Calculated properties

Compound & Symmetry & Method & V$_{zz}$(Ag) [×10²¹ V/m²] \\
\hline
Cs$_3$Ag$_2$HgCl$_9$ & P-3m1, trigonal & r2SCAN+rVV10 & -0.03 \\